According to DFT (r2SCAN), MoGa26As27 (F-43m) has a G-modulus of 45 GPa and a modulus of elasticity in tension of 112 GPa. At the DFT (r2SCAN) level, Ti$_2$V$_4$O$_9$ (P-3c1) shows a G-modulus of 95 GPa and a modulus of elasticity in tension of 248 GPa. At the DFT (r2SCAN) level, CoSn$_2$ (C2/m) shows a G-modulus of 47 GPa and a modulus of elasticity in tension of 120 GPa. According to DFT (r2SCAN), Ti$_5$FeSb$_2$ (I4/mcm) has a G-modulus of 60 GPa and a modulus of elasticity in tension of 155 GPa. According to r2SCAN+rVV10, K$_6$BeO$_4$ (P6$_3$mc) has a G-modulus of 25 GPa and a modulus of elasticity in tension of 63 GPa. According to DFT (r2SCAN), BaAuSn$_3$ (I4mm) has a G-modulus of 22 GPa and a modulus of elasticity in tension of 59 GPa. At the r2SCAN+U level, Lu$_7$ScW$_8$O$_{32}$ (C2) shows a G-modulus of 73 GPa and a modulus of elasticity in tension of 192 GPa. According to DFT (r2SCAN), Hf3BN2 (P-3m1) has a G-modulus of 161 GPa and a modulus of elasticity in tension of 393 GPa. According to DFT (r2SCAN), YGe$_3$ (Cmcm) has a G-modulus of 57 GPa and a modulus of elasticity in tension of 139 GPa. According to DFT (r2SCAN), Zr$_4$Zn$_2$S (Fd-3m) has a G-modulus of 50 GPa and a modulus of elasticity in tension of 130 GPa. According to DFT (r2SCAN), Ho2CdS4 (Fd-3m) has a G-modulus of 25 GPa and a modulus of elasticity in tension of 67 GPa. At the DFT-PBEsol level, Ca2CrNbO6 (P21/c) shows a G-modulus of 99 GPa and a modulus of elasticity in tension of 252 GPa.